When AlHF adsorbed on Rh(111) is calculated with optB88-vdW//rev-vdW-DF2 (remark: the same calculation in rev-vdW-DF2 missed its lab check; a bond is so stretched that an adsorbate may be little more than its pieces), the formation energy (against Al(s) and HF(g)) is -3.68 eV. When atomic Si adsorbed on Ru(10-15) is calculated with RPBE//rev-vdW-DF2 (remark: the same calculation in rev-vdW-DF2 missed its lab check), the formation energy (against SiH4(g) and H2(g)) is -1.95 eV. When TiNF adsorbed on TiN(100) exposing both N and Ti atoms is calculated with RPBE//rev-vdW-DF2 (remark: the same calculation in rev-vdW-DF2 missed its lab check), the formation energy (against Ti(s), HF(g), NH3(g) and H2(g)) is -0.87 eV. When the CH3C(CH3)OH/Mo(110) adsorption system is calculated with RPBE//rev-vdW-DF2 (remark: the same calculation in rev-vdW-DF2 missed its lab check), the formation energy (against CH4(g), H2O(g) and H2(g)) is 3.22 eV. When F occupying the oxygen site in a-InGaZnO4 (E_F at CBM, vs. ½F2 and ½O2, original O-site coordination: 1 Ga (1.82 Å) + 2 In (2.10, 2.11 Å)) is calculated with HISS (remark: a learned potential made the glass; not checked against measurements; one site in one model), the formation energy (charge +1) is -0.80 eV. When SiF3 surface species on a CoSi2(111) slab with silicon termination is calculated with r2SCAN+rVV10//rev-vdW-DF2 (remark: the same calculation in rev-vdW-DF2 missed its lab check), the formation energy (against HF(g), SiH4(g) and H2(g)) is -5.14 eV. We ran HISS on N occupying the oxygen site in amorphous 3:1:1 In-Ga-Zn oxide (O site, pre-defect bonds 1.85/1.95 Å to Ga and 2.16 Å to In, E_F = E_C, vs. ½N2 and ½O2) (remark: a learned potential made the glass; not checked against measurements, and a related check on crystals missed; a single hole may be bound too weakly; one site in one model) and found that its formation energy (charge 0) is 4.37 eV. When Ir(cyclo[C(CHCH3)CHCHCHCH])(chd) adsorbed on Ir(111) (chd: 1,3-cyclohexadiene) is calculated with RPBE//rev-vdW-DF2 (remark: the same calculation in rev-vdW-DF2 missed its lab check), the formation energy (against Ir(s), CH4(g) and H2(g)) is 15.38 eV. When PH2 adsorbed on Si-terminated Mo3Si(110) is calculated with optB88-vdW//rev-vdW-DF2 (remark: the same calculation in rev-vdW-DF2 missed its lab check), the formation energy (against PH3(g) and H2(g)) is -1.02 eV. We ran HSE06 (relaxed in HSE06) on N on O's site in amorphous Ga-Zn oxide (Ga:Zn = 1:2) (at an O site originally bonded to Zn at 1.95 Å, Zn at 1.97 Å, Zn at 2.00 Å, Zn at 2.02 Å, Fermi level at the conduction band minimum, against ½N2 and ½O2) (remark: a learned potential made the glass; not checked against measurements, and a related check on crystals missed; one site in one model) and found that its formation energy (charge +1) is 5.76 eV, its formation energy (charge 0) is 4.41 eV and its formation energy (charge -1) is 3.71 eV. When the Mo2N(001) slab (β phase, Mo/N termination) with Mo(NH3)(OH) adsorbed is calculated with r2SCAN+rVV10//rev-vdW-DF2 (remark: the same calculation in rev-vdW-DF2 missed its lab check), the formation energy (against Mo(s), NH3(g), H2O(g) and H2(g)) is -0.93 eV. We ran RPBE//rev-vdW-DF2 on Ni(CH2CHCH2) adsorbed on NiAl(110) exposing both Al and Ni atoms (remark: the same calculation in rev-vdW-DF2 missed its lab check) and found that its formation energy (against Ni(s), CH4(g) and H2(g)) is 3.72 eV. When HfHN adsorbed on HfN(100) exposing both Hf and N atoms is calculated with RPBE//rev-vdW-DF2 (remark: the same calculation in rev-vdW-DF2 missed its lab check; the program warned about an electronic state), the formation energy (against Hf(s), NH3(g) and H2(g)) is 0.02 eV. We ran optB88-vdW//rev-vdW-DF2 on Ta(N(CH3)2)2(ads) on Al3Ta(110) (Al termination) (remark: the same calculation in rev-vdW-DF2 missed its lab check) and found that its formation energy (against Ta(s), CH4(g), NH3(g) and H2(g)) is 2.51 eV.